Within rev-vdW-DF2, the band of the antisymmetric Si-O stretch of O bonded to two Si (one mode per cell) at the reacting site after the step O-H* + SiMe3(NMe2) → O-SiMe3* + HNMe2 on α-quartz SiO2(0001) with 9.7 geminal silanols per nm² (lateral cell size 1.4 nm²) (remark: the product may have lower forms) is found to have an average length of the bonds undergoing the stretching vibration of 1.657 Å.
The band of the less bonded N-H stretch of hydrogen-bonded NH2 bonded to Hf and Si (one mode per cell) at the reacting site before the step N-HfCl3* + NH3 → N-HfCl2(NH2)* + HCl (earlier: HfCl4 binds at N-H and loses Cl as HCl) on β-Si3N4(0001) with 6.0 NH2/nm² and 6.0 NH/nm² (lateral cell size 1.5 nm²) was studied in r2SCAN+rVV10, where its average length of the bonds undergoing the stretching vibration equals 1.017 Å, its interatomic force constant along the bond axis, from the Cartesian Hessian equals 39.4 eV/Å² and its d(H···Cl) equals 2.51 Å.